First-principles data

## Ni$_{2}$PdSn$_{4}$ (space group P1, triclinic)
r2SCAN meta-GGA results
mass per unit volume: 8.849 g/cm³
nearest-neighbor distance averaged over all atoms: 2.627 angstrom
unit cell dimension a: 6.534 angstrom
unit-cell parameter b: 6.707 angstrom
unit-cell parameter c: 6.717 angstrom
mean bond length at the Ni site for 8-fold coordination: 2.682 angstrom

## La$_{4}$Ni$_{3}$PdZn$_{2}$ (space group Cm, monoclinic)
GGA-PBEsol results
mass per unit volume: 7.963 g/cm³
nearest-neighbor distance averaged over all atoms: 2.696 angstrom
unit cell dimension a: 7.019 angstrom
unit-cell parameter b: 8.433 angstrom
unit-cell parameter c: 6.991 angstrom
β angle of the conventional unit cell: 102.4 degrees

## CuAgMnSiS4 (space group I-4)
HSE06 hybrid DFT results
mass per unit volume: 3.928 g/cm³
nearest-neighbor distance averaged over all atoms: 2.254 angstrom
unit cell dimension a: 5.461 angstrom
unit-cell parameter c: 10.85 angstrom
mean bond length at the Cu site for 4-fold coordination: 2.332 angstrom
mean bond length at the Ag site for 4-fold coordination: 2.531 angstrom

## CoGe$_{4}$Ir$_{3}$Ta$_{4}$ (space group Pm, monoclinic)
r2SCAN meta-GGA results
mass per unit volume: 15.13 g/cm³
nearest-neighbor distance averaged over all atoms: 2.495 angstrom
unit cell dimension a: 6.414 angstrom
unit-cell parameter b: 3.842 angstrom
unit-cell parameter c: 7.348 angstrom
β angle of the conventional unit cell: 90.04 degrees

## Ir8Cu2Al5Ga (space group Amm2)
r2SCAN meta-GGA results
mass per unit volume: 14.58 g/cm³
nearest-neighbor distance averaged over all atoms: 2.565 angstrom
unit cell dimension a: 5.971 angstrom
unit-cell parameter b: 5.970 angstrom
unit-cell parameter c: 11.95 angstrom
mean bond length at the Ga site for 8-fold coordination: 2.586 angstrom

## AgAu3Hg4S4 (space group P-1)
r2SCAN meta-GGA results
mass per unit volume: 9.095 g/cm³
nearest-neighbor distance averaged over all atoms: 2.365 angstrom
unit cell dimension a: 6.392 angstrom
unit-cell parameter b: 6.859 angstrom
unit-cell parameter c: 7.536 angstrom
mean bond length at the Au site for 2-fold coordination: 2.310 angstrom

## In$_{2}$IrSr$_{2}$ (space group C2/m, monoclinic)
r2SCAN meta-GGA results
mass per unit volume: 6.857 g/cm³
nearest-neighbor distance averaged over all atoms: 2.933 angstrom
β angle of the conventional unit cell: 114.2 degrees
mean bond length at the In site for 2-fold coordination: 2.794 angstrom

## As$_{3}$In$_{4}$Na$_{4}$P (space group P1, triclinic)
HSE06 hybrid DFT results
mass per unit volume: 4.194 g/cm³
nearest-neighbor distance averaged over all atoms: 2.765 angstrom
unit cell dimension a: 5.597 angstrom
unit-cell parameter b: 8.165 angstrom
unit-cell parameter c: 8.499 angstrom
mean bond length at the P site for 7-fold coordination: 2.878 angstrom

## Ag (space group Cmcm)
r2SCAN meta-GGA results
mass per unit volume: 10.36 g/cm³
mean bond length at the Ag site for 12-fold coordination: 2.903 angstrom
lab value: Ag (phase not stated): density 10.5 g/cm³ (293 K, cubic)

## Cd$_{4}$FeOSe$_{3}$Te (space group P1, triclinic)
r2SCAN meta-GGA results
mass per unit volume: 5.720 g/cm³
nearest-neighbor distance averaged over all atoms: 2.348 angstrom
unit cell dimension a: 5.942 angstrom
unit-cell parameter b: 7.200 angstrom
unit-cell parameter c: 7.213 angstrom
mean bond length at the Se site for 4-fold coordination: 2.617 angstrom

## AcCs$_{2}$Te$_{4}$Y (space group Imm2, orthorhombic)
r2SCAN meta-GGA results
mass per unit volume: 5.246 g/cm³
nearest-neighbor distance averaged over all atoms: 3.344 angstrom
unit cell dimension a: 4.719 angstrom
unit-cell parameter b: 35.77 angstrom
unit-cell parameter c: 8.191 angstrom
mean bond length at the Ac site for 6-fold coordination: 3.330 angstrom

## Co$_{4}$Cu$_{5}$Ni$_{4}$Ru (space group Pm, monoclinic)
GGA-PBEsol results
mass per unit volume: 9.611 g/cm³
nearest-neighbor distance averaged over all atoms: 2.440 angstrom
unit cell dimension a: 4.343 angstrom
unit-cell parameter b: 2.471 angstrom
unit-cell parameter c: 14.38 angstrom
β angle of the conventional unit cell: 95.47 degrees